Simulation summary

Formula, Symmetry, Case, Functional, Remark, Result
tetragonal AlGe₂LaTi (100), "I4̄m2, no. 119", 6.1 Å film, DFT-LDA, -, "near-Fermi-level density of states (DOS, window half-width ≈ 0.2 eV) 0.900 states/eV per atom"
orthorhombic B₂CY (100), "Pbam, no. 55", 6.7 Å film, DFT (PBEsol), -, "near-Fermi-level density of states (DOS, window half-width ≈ 0.2 eV) 0.224 states/eV per atom"
tetragonal Ag₄Ba₃La, "P4/mmm, no. 123", -, HISS, -, "near-Fermi-level density of states (DOS, window half-width ≈ 0.2 eV) 0.831 states/eV per atom"
TaWO4, Cm, "sheet, 2 layers", v2-sregTM, -, "near-Fermi-level density of states (DOS, window half-width ≈ 0.2 eV) 0.341 states/eV per atom"
BaPdSbO6, P312, "(11-20) surface, 5.3 Å film", r2SCAN meta-GGA, -, "near-Fermi-level density of states (DOS, window half-width ≈ 0.2 eV) 0.573 states/eV per atom"
trigonal CCrNW (112̄0), "P3m1, no. 156", 5.6 Å film, SCAN+rVV10, -, "near-Fermi-level density of states (DOS, window half-width ≈ 0.2 eV) 0.509 states/eV per atom"
tetragonal CuMnZr₂ (110), "P4/mmm, no. 123", 9.0 Å film, HSE06 hybrid DFT, -, "near-Fermi-level density of states (DOS, window half-width ≈ 0.2 eV) 0.613 states/eV per atom"
trigonal CrFe₃Sb₄, "P3̄m1, no. 164", -, HSE06 hybrid DFT, -, "near-Fermi-level density of states (DOS, window half-width ≈ 0.2 eV) 0.502 states/eV per atom; spin polarization near EF -30.68 %; maximum local spin moment 3.528 μB"
monoclinic Mo₄W₅ (100), "C2/m, no. 12", 14.1 Å film, HSE06 hybrid DFT, -, "near-Fermi-level density of states (DOS, window half-width ≈ 0.2 eV) 0.666 states/eV per atom"
trigonal Ag₅Al (101̄0), "P3̄m1, no. 164", 10.0 Å film, HSE06 hybrid DFT, -, "near-Fermi-level density of states (DOS, window half-width ≈ 0.2 eV) 0.229 states/eV per atom"
Au4InGa2, -, "(10-11) film, about 11 Å thick (on the ordered crystal's own axes)", N12, -, "near-Fermi-level density of states (DOS, window half-width ≈ 0.2 eV) 0.337 states/eV per atom"
AgIn₂Ni₂, -, "(112̄0) surface slab, about 9 Å thick, with Au for the outermost Ag", r2SCAN meta-GGA, doubtful, "near-Fermi-level density of states (DOS, window half-width ≈ 0.2 eV) 0.574 states/eV per atom"